Task: estimate the PBEsol result for an isolated W adatom on Ti(0001) under 3% biaxial tensile strain (remark: functionals disagree on its spin).
Answer: distance to the closest Ti atom at the transition state for the easiest surface hop 2.32 Å, h_TS of the easiest hop (zero at the clean surface's outermost atom) 1.45 Å and abs(m_s) of the adatom from Hirshfeld partitioning, saddle point of the lowest-barrier hop 0.02 μ_B